{"compound": "CaMnPH", "space_group": "P63mc, #186", "method": "SevenNet-l3i5 (machine-learned potential)", "remark": "not the ground state", "enthalpy of formation [eV/atom]": -0.60}
{"compound": "HfMoSi", "space_group": "P-62m, #189", "method": "HSE", "remark": "doubtful: it includes the strain energy of another functional's geometry", "enthalpy of formation [eV/atom]": -0.68}
{"compound": "AgCuZnGeTe4", "space_group": "I-4, #82", "method": "r²SCAN", "enthalpy of formation [eV/atom]": -0.21}
{"compound": "AgAuGa2Se4", "space_group": "I-4", "method": "GGA-PBEsol", "enthalpy of formation [eV/atom]": -0.35}
{"compound": "BAl3P3As", "space_group": "P3m1", "method": "MACE-MPA-0 (machine-learned potential)", "enthalpy of formation [eV/atom]": -0.29}
{"compound": "Ba2SrIn3Ge3H3", "space_group": "R3, #146", "method": "MS2", "remark": "doubtful: it includes the strain energy of another functional's geometry", "enthalpy of formation [eV/atom]": -0.48}
{"compound": "CoPdZnO4", "space_group": "Imma, #74", "method": "BEEF-vdW", "remark": "doubtful: it includes the strain energy of another functional's geometry", "enthalpy of formation [eV/atom]": -0.87}
{"compound": "TiSnS2Se2", "space_group": "P-3m1, #164", "method": "r2SCAN+rVV10", "enthalpy of formation [eV/atom]": -0.94}
{"compound": "Mg2Co2Si3", "space_group": "C2/m, #12", "method": "RPA@r2SCAN", "enthalpy of formation [eV/atom]": -0.27}
{"compound": "Rb2CuNiCl6", "space_group": "P-3m1", "method": "revTPSS", "remark": "doubtful: it includes the strain energy of another functional's geometry", "enthalpy of formation [eV/atom]": -1.16}
{"compound": "InGa6Sb7", "space_group": "R3m, #160", "method": "MACE-MPA-0 (machine-learned potential)", "enthalpy of formation [eV/atom]": -0.15}
{"compound": "Ti2CoNiSi4", "space_group": "Pm", "method": "r²SCAN", "enthalpy of formation [eV/atom]": -0.55}
{"compound": "PbCd3S3Te", "space_group": "R3m, #160", "method": "GGA-PBEsol", "enthalpy of formation [eV/atom]": -0.45}
{"compound": "Bi2Te3", "space_group": "I41md, #109", "method": "r²SCAN", "remark": "doubtful: it relaxed to a cell whose proportions differ from the given one's by over 8%", "enthalpy of formation [eV/atom]": -0.03, "experiment": "Bi2Te3 (R-3m): formation enthalpy -17.9 kcal/mol (298 K, EMF)"}
{"compound": "InAl3BAs5", "space_group": "Cm", "method": "vdW-DF3-opt1", "remark": "doubtful: it includes the strain energy of another functional's geometry", "enthalpy of formation [eV/atom]": -0.24}
{"compound": "ordered Cd0.25Hg0.75Ge0.5Si0.5P2", "space_group": "C2, #5", "method": "r²SCAN", "enthalpy of formation [eV/atom]": -0.01}
{"compound": "Nb2Ti3Mo4", "space_group": "P-3m1, #164", "method": "MACE-MPA-0 (machine-learned potential)", "enthalpy of formation [eV/atom]": -0.12}
{"compound": "Ag2Se3", "space_group": "R-3m, #166", "method": "RPA@r2SCAN", "enthalpy of formation [eV/atom]": 0.12}
{"compound": "ZrNb2MoSi4", "space_group": "R-3m, #166", "method": "GGA-PBEsol", "enthalpy of formation [eV/atom]": -0.27}
{"compound": "Ir6LiAl5", "space_group": "Cmmm, #65", "method": "DFT-LDA", "remark": "doubtful: it includes the strain energy of another functional's geometry", "enthalpy of formation [eV/atom]": -0.90}
{"compound": "PdGa2F8", "space_group": "C2/m, #12", "method": "rev-vdW-DF2", "enthalpy of formation [eV/atom]": -2.00}
{"compound": "Ca2ScBiSn2O9", "space_group": "Cmmm, #65", "method": "MS2", "remark": "doubtful: it includes the strain energy of another functional's geometry", "enthalpy of formation [eV/atom]": -2.31}
{"compound": "Mn5Ni", "space_group": "P4/mmm, #123", "method": "GGA-PBEsol", "remark": "doubtful", "enthalpy of formation [eV/atom]": 0.01}
{"compound": "GaVSe4", "space_group": "P1, #1", "method": "GGA-PBEsol", "enthalpy of formation [eV/atom]": -0.43}